{"formula": "NaGaP", "sg": "C2/m", "case": "(001) surface", "xc": "r2SCAN+rVV10", "ionization potential [eV]": 2.86}
{"formula": "orthorhombic In4AsP3", "sg": "Amm2, No. 38", "xc": "HSE06", "calculated minimum direct band gap [eV]": 1.11, "calculated E_gap with SO coupling [eV]": 1.05}
{"formula": "Tl2ZrTe3", "sg": "P21/m", "xc": "r2SCAN", "incompressibility [GPa]": 24}
{"formula": "cubic antiperovskite Sr3AsN", "xc": "HSE06", "calculated bandgap energy [eV]": 1.22}
{"formula": "rhombohedral Mn3CrS6", "sg": "R-3, No. 148", "xc": "r2SCAN", "incompressibility [GPa]": 62}
{"formula": "triclinic Ti7Ta8CoC16", "sg": "P-1, No. 2", "xc": "r2SCAN", "rigidity modulus [GPa]": 211, "E-modulus [GPa]": 510}
{"formula": "tetragonal ScCuIn2", "sg": "I4/mmm, No. 139", "xc": "r2SCAN+rVV10", "rigidity modulus [GPa]": 46, "E-modulus [GPa]": 118}
{"formula": "tetragonal La2Pd2O5", "sg": "P42/m, No. 84", "xc": "HSE06", "total magnetic moment per atom [μB per atom]": 0.00}
{"formula": "rhombohedral Ge2Se3", "sg": "R-3m, No. 166", "xc": "optB86b-vdW", "total magnetic moment per atom [μB per atom]": 0.00}
{"formula": "L11 PdPt", "case": "(01-15) slab", "xc": "r2SCAN+rVV10", "γ_surf [J/m^2]": 2.29}
{"formula": "tetragonal Ba2MnO4", "sg": "I4/mmm, No. 139", "case": "neutral oxygen vacancy, O-rich", "xc": "r2SCAN", "ΔEf [eV]": 2.31}
{"formula": "orthorhombic Zn4Te3S", "sg": "Pmm2, No. 25", "xc": "r2SCAN+rVV10", "incompressibility [GPa]": 57}
{"formula": "orthorhombic CsLaZnS3", "sg": "Cmcm, No. 63", "xc": "r2SCAN+rVV10, without spin-orbit coupling, at 300 K", "electron effective mass for density of states calculations [m₀]": 1.56, "DOS effective mass md* for holes [m₀]": 5.42}
{"formula": "tetragonal CoCu3Al4", "sg": "P4/mmm, No. 123", "xc": "r2SCAN", "mean E_vac for a set of vacancies [eV]": -0.05}
{"formula": "Hf8SbTe7Se32", "sg": "C2/m", "xc": "LDA", "V/N [Å³ per atom]": 24.8}
{"formula": "triclinic FeW7(P2O7)8", "sg": "P-1, No. 2", "xc": "r2SCAN+U", "ρ_calc [g cm⁻³]": 4.35, "E_compound − E_competing phases [meV per atom]": 3}